intermetallic Zr2Pt2Al (space group P4/mbm, #127) by r²SCAN → ⟨q_Bader⟩(Zr) 1.77 e, ⟨q_Bader⟩(Pt) -2.09 e, ⟨q_Bader⟩(Al) 0.64 e
C18H10CrN2O6 (space group P-1, #2) by r2SCAN+rVV10 → ⟨q_Bader⟩(N) -0.88 e, ⟨q_Bader⟩(H) 0.08 e, ⟨q_Bader⟩(Cr) 1.29 e, ⟨q_Bader⟩(C) 0.39 e, ⟨q_Bader⟩(O) -1.22 e
rubidium magnesium manganese fluoride Rb3MgMn2F9 (space group P-3m1, #164) by r2SCAN+U → ⟨q_Bader⟩(Rb) 0.90 e, ⟨q_Bader⟩(Mg) 1.79 e, ⟨q_Bader⟩(Mn) 1.64 e, ⟨q_Bader⟩(F) -0.86 e
intermetallic NbFeCoAl (space group F-43m, #216) by r²SCAN → ⟨q_Bader⟩(Nb) 0.94 e, ⟨q_Bader⟩(Fe) -1.19 e, ⟨q_Bader⟩(Co) -1.24 e, ⟨q_Bader⟩(Al) 1.49 e
PmOI (space group P4/nmm, #129) by r2SCAN+rVV10 → ⟨q_Bader⟩(Pm) 2.11 e, ⟨q_Bader⟩(O) -1.39 e, ⟨q_Bader⟩(I) -0.72 e
PdPt2Ag6 (space group C2/m) by r²SCAN → ⟨q_Bader⟩(Pd) -0.20 e, ⟨q_Bader⟩(Pt) -0.31 e, ⟨q_Bader⟩(Ag) 0.14 e
ScMgAg4 (space group Cmmm) by r²SCAN → ⟨q_Bader⟩(Sc) 1.57 e, ⟨q_Bader⟩(Mg) 1.57 e, ⟨q_Bader⟩(Ag) -0.78 e
Pd6ZnAl (space group Cmmm) by r²SCAN → ⟨q_Bader⟩(Pd) -0.41 e, ⟨q_Bader⟩(Zn) 0.55 e, ⟨q_Bader⟩(Al) 1.92 e
RbHS2O7 (space group P2_1/c, #14) by r²SCAN → ⟨q_Bader⟩(Rb) 0.93 e, ⟨q_Bader⟩(H) 0.68 e, ⟨q_Bader⟩(S) 3.96 e, ⟨q_Bader⟩(O) -1.36 e
Sb2SeS2 (space group Pnma) by r2SCAN+rVV10 → ⟨q_Bader⟩(Sb) 1.16 e, ⟨q_Bader⟩(Se) -0.61 e, ⟨q_Bader⟩(S) -0.86 e
rubidium titanium selenide Rb2Ti2Se5 (space group C2/c, #15) by r2SCAN+rVV10 → ⟨q_Bader⟩(Rb) 0.80 e, ⟨q_Bader⟩(Ti) 1.71 e, ⟨q_Bader⟩(Se) -1.00 e
Rb4P2S6 (space group P21/c) by r2SCAN+rVV10 → ⟨q_Bader⟩(Rb) 0.83 e, ⟨q_Bader⟩(P) 1.34 e, ⟨q_Bader⟩(S) -1.00 e
intermetallic Y3Ni2Cu (space group P4/mmm, #123) by r²SCAN → ⟨q_Bader⟩(Y) 1.50 e, ⟨q_Bader⟩(Ni) -1.56 e, ⟨q_Bader⟩(Cu) -1.37 e
C10H7F2N3O (space group P-1) by r2SCAN+rVV10 → ⟨q_Bader⟩(C) 0.46 e, ⟨q_Bader⟩(H) 0.12 e, ⟨q_Bader⟩(O) -1.19 e, ⟨q_Bader⟩(N) -0.96 e, ⟨q_Bader⟩(F) -0.69 e
TlEu2Se3 (space group Immm) by r2SCAN+rVV10 → ⟨q_Bader⟩(Tl) 0.51 e, ⟨q_Bader⟩(Eu) 1.59 e, ⟨q_Bader⟩(Se) -1.23 e
europium uranium fluoride Eu2UF8 (space group I4/mmm, #139) by r2SCAN+U → ⟨q_Bader⟩(Eu) 1.94 e, ⟨q_Bader⟩(U) 2.58 e, ⟨q_Bader⟩(F) -0.81 e
intermetallic Ba2AuIn12 (space group P4/nbm, #125) by r²SCAN → ⟨q_Bader⟩(Ba) 1.22 e, ⟨q_Bader⟩(Au) -1.09 e, ⟨q_Bader⟩(In) -0.11 e
silver scandium hafnium sulfide Ag3Sc3HfS8 (space group C2/m, #12) by r²SCAN → ⟨q_Bader⟩(Ag) 0.52 e, ⟨q_Bader⟩(Sc) 1.88 e, ⟨q_Bader⟩(Hf) 2.28 e, ⟨q_Bader⟩(S) -1.18 e
BaSrNb2O6 (space group P4/mmm) by r²SCAN → ⟨q_Bader⟩(Ba) 1.55 e, ⟨q_Bader⟩(Sr) 1.64 e, ⟨q_Bader⟩(Nb) 2.48 e, ⟨q_Bader⟩(O) -1.36 e
RbKVSeS2 (space group C2/m, #12) by r2SCAN+rVV10 → ⟨q_Bader⟩(Rb) 0.82 e, ⟨q_Bader⟩(K) 0.83 e, ⟨q_Bader⟩(V) 1.46 e, ⟨q_Bader⟩(Se) -1.04 e, ⟨q_Bader⟩(S) -1.04 e
ordered Cs0.25Na0.75NO3 (space group R32, #155) by r²SCAN → ⟨q_Bader⟩(Cs) 0.92 e, ⟨q_Bader⟩(Na) 0.91 e, ⟨q_Bader⟩(N) 0.90 e, ⟨q_Bader⟩(O) -0.60 e
lanthanum tungsten carbide La2WC2 (space group P4_2/mnm, #136) by r²SCAN → ⟨q_Bader⟩(La) 1.24 e, ⟨q_Bader⟩(W) 0.95 e, ⟨q_Bader⟩(C) -1.71 e
sodium tin tantalum selenide Na3Sn2TaSe6 (space group C2/m, #12) by r2SCAN+rVV10 → ⟨q_Bader⟩(Na) 0.86 e, ⟨q_Bader⟩(Sn) 1.01 e, ⟨q_Bader⟩(Ta) 1.91 e, ⟨q_Bader⟩(Se) -1.08 e
intermetallic Ti2V2Ir (space group I4/mmm, #139) by r²SCAN → ⟨q_Bader⟩(Ti) 1.18 e, ⟨q_Bader⟩(V) -0.24 e, ⟨q_Bader⟩(Ir) -1.87 e